Computed values

Task: estimate the HSE06 result for SrCa2P2O8 (space group R-3m, rhombohedral).
Answer: cell volume per atom 11.9 Å^3/atom